First-principles data

compound  space group  system  measured  theory  remark  result
LiMgZn12AlGeF32  P1  -  -  r²SCAN+rVV10  -  net spin moment 0.00 μB/atom
Ba9W7O27  R-3m  -  -  DFT (r2SCAN)  -  G 70 GPa; E-modulus 179 GPa
ZnInI3  Pmma  -  -  r²SCAN+rVV10  -  mean surface energy of the equilibrium morphology 0.16 J m-2; dominant facet family's share of the equilibrium crystal shape (ECS) area 44 %; flatness of the minimum-surface-energy crystal shape 1.07; elongation of the equilibrium crystal habit 1.93; sphericity of the equilibrium crystal shape 0.87; formation energy at a particle size of 5 nm -0.526 eV atom⁻¹
CsPd9Sb4  I4/mcm  no spin  -  DFT (r2SCAN)  -  crystallographic density D_x 9.63 g cm⁻³; cohesive energy E_c 3.78 eV atom⁻¹; total density of states (TDOS) at E_F 0.584 per eV per atom
Ce2SbO2  P-3m1  -  -  DFT (r2SCAN)  the magnetic order is undecided  largest local moment 0.67 Bohr magnetons; saturation magnetic polarisation J_s 0.16 T; unsigned degree of spin polarisation at E_F 84 %; lowest energy among non-FM spin configurations, referenced to FM 1 meV per magnetic atom
almandine (Fe3Al2Si3O12)  -  -  -  DFT (r2SCAN)  -  net spin moment 0.20 μB/atom
Mg16Ge10Si6AsN31  P1  -  -  hybrid DFT (HSE06)  -  calculated bandgap 3.62 eV
Pt3InSn5  Imm2  (031) surface plane  -  r²SCAN+rVV10  -  surface energy per unit area 0.82 J m-2
SrGa2SiO6  P21/c  -  -  hybrid DFT (HSE06)  -  calculated direct band gap 5.26 eV; calculated band gap with SOC 5.26 eV
ordered Cu3Sb0.5As0.5  I213  -  -  DFT (r2SCAN)  -  net spin moment 0.00 μB/atom
Mg11InSe8S4  P1  NM calculation  -  HSEsol  -  volume per atom 25.0 Å^3/atom
Zn4Be3Si3O12  P-43n  -  -  DFT (r2SCAN)  -  bulk modulus 75 GPa
magnesium metagermanate  C2/m  -  MgGeO3 (phase not stated): formation enthalpy -1208.3 kJ/mol (298 K)  DFT (r2SCAN)  -  formation energy -2.34 eV atom⁻¹
Ti3Tc2Cd  P4/mmm  -  -  DFT (r2SCAN)  -  net spin moment 0.00 μB/atom
Ti8VB18  P6/mmm  -  -  DFT (PBEsol)  -  volume per atom 8.3 Å^3/atom
sodium nitrate  R-3  -  -  hybrid DFT (HSE06)  -  calculated bandgap 4.54 eV
Rb3MnRh2Sn4O14  P-1  -  -  DFT (r2SCAN)  -  G 28 GPa; E-modulus 74 GPa
skutterudite EuPt4Ge12  -  -  -  DFT (r2SCAN)  the magnetic order is undecided  largest local moment 6.79 Bohr magnetons; saturation magnetic polarisation J_s 0.00 T; unsigned degree of spin polarisation at E_F 0.00 %; lowest energy among non-FM spin configurations, referenced to FM -3 meV per magnetic atom
ordered BaGe1.5Si0.5  Pnma  -  -  r²SCAN+rVV10  -  mean surface energy of the equilibrium morphology 0.64 J m-2; dominant facet family's share of the equilibrium crystal shape (ECS) area 22 %; flatness of the minimum-surface-energy crystal shape 1.02; elongation of the equilibrium crystal habit 1.01; sphericity of the equilibrium crystal shape 0.96; formation energy at a particle size of 5 nm -0.446 eV atom⁻¹
ordered K1.5Na1.5Be2ZnP3  C2/m  (001) surface plane  -  DFT (r2SCAN)  -  surface energy per unit area 0.60 J m-2
Sc2Al2Si11C11O6  P3m1  -  -  hybrid DFT (HSE06)  -  calculated bandgap 2.50 eV
VMn4Co14  P-1  (100) surface  -  DFT (r2SCAN)  -  surface energy per unit area 2.62 J m-2
YRhO3  Pnma  (112) surface plane  -  DFT (r2SCAN)  -  surface energy per unit area 1.79 J m-2
Ti33Ge2Si13  I422  -  -  DFT (r2SCAN)  -  formation energy -0.63 eV atom⁻¹
Zr(TeO3)2  P21/c  -  -  DFT (r2SCAN)  -  volume per atom 17.3 Å^3/atom
titanium disulfide  C2/m  -  TiS2 (CdI2 type, P-3m1): cohesive energy 326.2 kcal/mol; TiS2 (P-3m1): density 3.22 g/cm³ (293 K)  r²SCAN+rVV10  -  crystallographic density D_x 2.60 g cm⁻³; E_compound − E_competing phases 63 meV/atom; cohesive energy E_c 5.14 eV atom⁻¹
Th5Be4Ga2Si5  P-3m1  -  -  DFT (r2SCAN)  -  volume per atom 19.6 Å^3/atom
Ba3Mo2O8  C2  -  -  r²SCAN+U  -  net spin moment 0.00 μB/atom
WPd3  P63/mmc  (0001) surface plane  -  DFT (r2SCAN)  -  surface energy per unit area 1.89 J m-2
KSr2Ni5Ge5  P4/nmm  -  -  DFT (PBEsol)  -  volume per atom 19.7 Å^3/atom
MnSn3O8  Pmmm  -  -  r²SCAN+rVV10  -  calculated direct band gap 0.76 eV
ordered Rh3Ge0.5Si0.5As  Amm2  -  -  DFT (PBEsol)  -  formation energy -0.56 eV atom⁻¹